Task: estimate the RPBE at r²SCAN's lattice result for the C-Ti pair (C_{N}–Ti_{Al}) in wurtzite AlN (charge -1, Cs symmetry, atom: the defect's C, with 3 Al and 1 Ti as neighbours).
Answer: highest local vibrational mode (LVM) frequency with only this atom allowed to move 760 cm^-1

Q: What does PBE0-D3(BJ) on r²SCAN+rVV10 geometries give for the reaction Si-O + H2 → Si-H + H-O of one molecule with one Si-O bond in a-La2Si2O7 (at one 1.64 Å bond picked for a low product, with the attacked Si bonded to 4 O, and the leaving O to 1 Si and 2 La at angles of 96° and 108° to the bond) (remark: barely checked against measurements; a learned potential made the glass; other bonds change too; probably about 0.2 eV too low, to judge by coupled cluster on molecules; the search is unsure in glasses with a metal; the highest of 3 saddles; a higher saddle may lie on the way)?
A: The ETS (vs. free gas + empty glass) is 1.39 eV.

Task: estimate the HSE06-D3(BJ)//r²SCAN+rVV10 result for the reaction Al* + 3 F* + 2 SiH4(g) → Al vacancy + AlH2F(g) + 2 SiH3F(g) at a top Al atom (originally bonded to 6 F) on six-coordinate site of α-AlF3(01-12) (1.92 nm² cell) (remark: r2SCAN+rVV10 missed its lab check on which materials etch).
Answer: overall reaction energy per removed atom 6.41 eV

Task: estimate the HSE06 ΔSCF result for an O atom (bonded to 1 C at 1.49 Å and 2 Al at 1.75 to 2.17 Å; 2.1 Å from the defect's centre; 0.6 Å into the amorphous Al2O3 from the interface at the C face (000-1) of 4H-SiC) at an O vacancy (charge +2; 1.8 Å into the amorphous Al2O3 from the interface at the C face (000-1) of 4H-SiC) in a stack of Al2O3 on (0001) 4H-SiC (remark: atoms' shifts narrowly missed their lab check; one small model of the interface; includes a wider rearrangement of the stack; atoms move off their sites).
Answer: O 1s XPS peak shift toward higher binding energy from the average position inside the amorphous Al2O3 before the defect is introduced 0.93 eV

Q: What does r2SCAN give for a Zn atom (with a share of the trapped electrons; neighbours O at 1.90 and 2.01 Å; nearest metal Zn at 2.38 Å; 1.88 Å from the defect) at an O vacancy (charge 0; the missing O was bonded to 4 Zn; nearest metals Zn at 1.8 Å, Zn at 1.8 Å, Zn at 1.9 Å, Zn at 3.0 Å and Ga at 3.3 Å) in Ga-Zn-O in the amorphous phase (Ga:Zn at. ratio 1:1) (remark: such values missed their lab check; a learned potential made the glass)?
A: The ⁶⁷Zn NQCC (C_Q) is 41.3 MHz and the η (EFG) is 0.66.

Task: estimate the r2SCAN result for an O atom (bonded to 1 In, 1 Ga and 2 Zn; 2.92 Å from the defect) at interstitial H (charge -1; as H on metal; nearest metals Zn at 1.7 Å, Zn at 1.8 Å, Ga at 3.1 Å, Zn at 3.1 Å and Ga at 3.2 Å) in a-InGaZnO (In:Ga:Zn = 3:2:1) (remark: not checked against measurements; a learned potential made the glass; usually not the lowest form at this charge; without the cell's charged background, about 0.2 eV higher per unit of positive charge; with the core hole its sign may differ).
Answer: O 1s binding energy shift without final-state effects, relative to the O average in the defect-free film 0.11 eV and change in the atom's initial-state O 1s binding energy on introducing the defect -0.12 eV

Q: What does ωB97X-D3(BJ) give for the homogeneous gas-phase protolytic reaction between MoO2Cl2 and CH3CH2OH producing MoO2(CH3CH2O)Cl and HCl?
A: The length of the reacting Mo–Cl bond in the first reactant is 2.24 Å, the first-reactant Mayer bond order for the Mo–Cl bond that undergoes reaction is 1.00, the Hirshfeld partial charge on the Mo atom of the first reactant is 0.89 e, the H–O bond length (reacting bond, second reactant) is 0.96 Å and the MBO(H–O) for the reacting bond in the second reactant is 0.98.

Task: estimate the HSE06 on r²SCAN+rVV10 geometries result for rs-Al0.75Sc0.25N with 2.08 cation% Ca and 2.08 cation% Si (stress-free, one quasi-random Al34Sc12SiCaN48 cell) (remark: the same calculation in r2SCAN+rVV10 missed its lab check).
Answer: ΔE relative to wurtzite 186.8 meV per formula unit

Q: What does r²SCAN molecular dynamics give for one impact of a neutral 35 eV Ar atom on Si0.5Ge0.5(100)-(2×1), with one Cl on each dimer atom (incident along the normal, aimed at a point 0.1 Å from the middle of the widest gap between the top atoms, on a line that passes 1.85 Å from Ge 1.2 Å below the top and 0.23 Å from Ge 2.5 Å below the top, slab at 0 K, depths below the host's highest atom, negative above it) (remark: the slab is thin for this impact; one trajectory, not a mean)?
A: The depth coordinate of the projectile at time 234.2 fs is -5.09 Å.

Task: estimate the LAK on r²SCAN geometries result for an O atom (bonded to 4 Zn; 3.07 Å from the defect) at interstitial H (charge -1; as H on metal; nearest metals Zn at 1.7 Å, Zn at 1.8 Å, Zn at 2.8 Å, Zn at 3.3 Å and Zn at 3.4 Å) in Ga-Zn-O in the amorphous phase (Ga:Zn at. ratio 1:5) (remark: such values missed their lab check; a learned potential made the glass; usually not the lowest form at this charge).
Answer: ¹⁷O NMR quadrupolar coupling parameter C_Q 2.18 MHz

Task: estimate the r2SCAN result for an In atom (bonded to 6 O; 3.68 Å from the defect) at an O vacancy (charge +2; the missing O was bonded to 2 In and 2 Zn; nearest metals Zn at 2.1 Å, In at 2.3 Å, Zn at 2.5 Å, In at 3.0 Å and In at 3.6 Å) in amorphous In-Zn oxide (In:Zn = 1:1) (remark: such values missed their lab check, which had only other elements; a learned potential made the glass; includes a lasting rearrangement of the glass).
Answer: QCC C_Q for In-115 -56 MHz and η (EFG) 0.55

Q: What does r²SCAN+rVV10 give for a capacitor stack at 0 V (film: wurtzite Al0.86Sc0.14N (0001), both electrodes: Mo-terminated MoN (0001)) (8 cation planes thick, ordered alloy with zigzag chains of the rarer cation, NiAs-type MoN strained to fit the film, abrupt single-domain model) (remark: this method missed its lab check; includes any change in the interface's bonding)?
A: The n-type SBH difference between polarization states (away from minus toward the electrode) is -0.59 eV and the effective screening length is -0.021 Å.

Task: estimate the G0W0@ωB97X-D3(BJ)//ωB97X-D3(BJ) result for gaseous Ga(NCO)3 (name: tris(isocyanato)gallium) (remark: not checked against measurements).
Answer: ionisation energy of occupied level 8, counted from the highest, degenerate levels grouped 18.2 eV, ionisation energy of occupied level 9, counted from the highest, degenerate levels grouped 20.0 eV, ionisation energy of occupied level 10, counted from the highest, degenerate levels grouped 28.1 eV, ionisation energy of occupied level 11, counted from the highest, degenerate levels grouped 28.4 eV, ionisation energy of occupied level 12, counted from the highest, degenerate levels grouped 29.5 eV and ionisation energy of occupied level 13, counted from the highest, degenerate levels grouped 34.4 eV

Q: What does PBEsol give for the band of the skeletal bend at Si bonded to C, N and two O (mixed with the skeletal bend at CH bonded to two C; the 3rd highest in wavenumber of 3 such; one mode per cell) at the reacting site after the step N-H* + SiPh(OMe)3 → N-SiPh(OMe)2* + MeOH on β-Si3N4(0001) with 6.0 NH2 and 6.0 NH per nm² (1.5 nm² cell) (remark: not checked against measurements; the product may have lower forms; less sure, as it couples to atoms that were held)?
A: The IR intensity per cell with the field normal to the surface is 14 km/mol.

Task: estimate the TASK result for H_i near the interfaces of the ZrO2/SiO2/Si(001) stack (0.3 Å into the amorphous SiO2 from interface 4, the lower (001) face of Si against SiO2, bonded to 1 O at charge +1, bonded to 1 Si at charge -1) (remark: one site in one model; its depth differs with its charge; the same calculation in HSE06 missed its lab check).
Answer: ε(+1/-1) − E_VBM, Si 0.20 eV

Q: What does ωB97M-V//ωB97X-D3(BJ) give for the gas-phase dissociation Se(OH)(OtBu)⁻ → Se(OtBu)⁻ + OH (remark: not checked against measurements)?
A: The reaction energy for dissociation at 0 K is 1.76 eV.

Task: estimate the DD-PBE0 on HSE06 geometries result for a C interstitial defect (C_{i}) in alpha-Ge (at the measured lattice, charge +1, spin 1/2, about C2v symmetry, nucleus: C with 3 Ge at 1.86 to 1.95 Å, part of the defect and with the most spin).
Answer: isotropic HFCC for ¹³C 66.9 MHz, axial component b of the carbon-13 hyperfine tensor (A∥ = a + 2b) 52.3 MHz and N↑ − N↓ in the atom's Voronoi cell 0.591 electrons

Q: What does r2SCAN give for an O atom (of a hydroxyl; neighbours In at 2.18 Å (which has 5 O), In at 2.18 Å (6 O), In at 2.39 Å (6 O); H at 0.976 Å; 0.98 Å from the defect) at interstitial H (charge +1; as a hydroxyl; nearest metals In at 2.5 Å, In at 2.6 Å, In at 2.7 Å, Ga at 2.8 Å and Ga at 2.8 Å) in amorphous In-Ga oxide (In:Ga = 1:1) (remark: not checked against measurements; a learned potential made the glass; includes a lasting rearrangement of the glass; without the cell's charged background, about 0.2 eV higher per unit of positive charge; with the core hole its sign may differ)?
A: The O 1s binding energy shift without final-state effects, relative to the O average in the defect-free film is 1.12 eV and the change in the atom's initial-state O 1s binding energy on introducing the defect is 1.42 eV.

Q: What does r2SCAN give for dissolved Ir in hexagonal vanadium nitride VN (P-6m2, hexagonal) (rich limits set by the pure elements or spontaneous vacancies, ignoring other compounds) (remark: this method missed its lab check; may not be converged with the cell's size; this route is in doubt)?
A: The equilibrium activation energy for diffusion by the N vacancy mechanism, relative to its most stable site (V-rich limit) is 5.49 eV and the N-rich equilibrium activation enthalpy of diffusion via V_N, with its most stable site as the zero of energy is 13.61 eV.

Q: What does harmonic transition-state theory on r²SCAN+rVV10//rev-vdW-DF2 give for NH3(ads) → NH2(ads) + H(ads) over N-precovered (6.2 per nm²) Ru/Si-terminated RuSi(110) of the CsCl type (0.97 nm² cell) (remark: the same calculation in rev-vdW-DF2 missed its lab check on clean surfaces' barriers; the surface itself rearranges; an adsorbed state may be short-lived)?
A: The lg(k_rev/s⁻¹) at 300 °C, site-normalised, unit coverages is 5.4.

Task: estimate the rev-vdW-DF2 result for an ordered monolayer of the carboxylic acid C7H5F9O2 (R-COOH → RCOO* + ½ H2, R = 1H,1H,2H,2H-perfluorohexyl) on bare Co(0001) (3.81 molecules per nm², 2 per cell).
Answer: N_gauche in the tails 0 per cell, mean number of adsorbate–substrate bonds 2 per molecule and mean bonding distance between oxygen in the molecule and cobalt in the surface 1.97 Å

Q: What does HSE06 ΔSCF on r²SCAN+rVV10 geometries give for a surface Si atom (bonded to 3 Si, and to O of the adsorbate; level with the adsorbate-free surface's top heavy atom) beside reacted HCOOH (turned into CH3O2 (with H from the slab, on Si)) on (110) face of silicon whose topmost atoms each carry a single hydrogen atom (coverage 0.80 per nm²) (remark: other products may be lower)?
A: The binding energy Eb of the silicon 2p3/2 level with respect to the vacuum level of the surface without adsorbates (calibrated to one measured line) is 104.78 eV and the Si 2p3/2 binding energy shift relative to the substrate peak is 0.82 eV.

Q: What does r²SCAN+rVV10//rev-vdW-DF2 give for the step in which adsorbed C2H5 and adsorbed O react to give adsorbed CH3CH and adsorbed OH on Rh(100) (remark: not checked against measurements)?
A: The reaction energy relative to isolated adsorbed species, without coadsorbate interactions is -0.39 eV.

Q: What does harmonic transition-state theory on rev-vdW-DF2 give for the reaction SiBr2Cl* → SiBrCl* + Br* on Si-terminated Mo5Si3(110) (remark: this method missed its lab check on barriers; the saddle has no imaginary mode on a rigid slab; the saddle is mainly another motion than the bond's breaking)?
A: The log10(kf/s⁻¹) at 200 °C is 10.5, the log10(kf/s⁻¹) at 300 °C is 10.8, the log10(kf/s⁻¹) at 400 °C is 11.1 and the lg(k_rev/s⁻¹) at 300 °C, site-normalised, unit coverages is 1.8.